Calculated properties

## Na₉Sr₃Ni₃MoF₂₄ (#1)
r2SCAN results
average volume per atom: 13.1 Å3/atom

## Cs₂Cr₃S₄ (#8)
r2SCAN+rVV10 results
average volume per atom: 26.4 Å3/atom